The etch step *Ti + *OH + HF(g) + HF(g) → *Ti-F + HF(g) + H2O(g) (HF turning OH into H2O, with a second HF as the proton's relay) on hydroxylated anatase TiO2(001) bearing 4.7 terminal OH groups per nm² (1.28 nm² supercell) was studied in r2SCAN+rVV10, where its titanium-fluorine distance in the transition-state geometry, for the bond that forms equals 2.38 Å, its fluorine-hydrogen distance in the transition-state geometry, for the bond that forms equals 1.55 Å, its oxygen-hydrogen distance in the transition-state geometry, for the bond that forms equals 1.19 Å, its F–H distance at the saddle point, shorter of two bonds broken by the reaction equals 0.97 Å, its F-H interatomic distance at the saddle point, longer of two bonds the reaction breaks equals 1.14 Å and its interatomic O-Ti distance in the activated complex (bond cleaved by the reaction) equals 1.86 Å.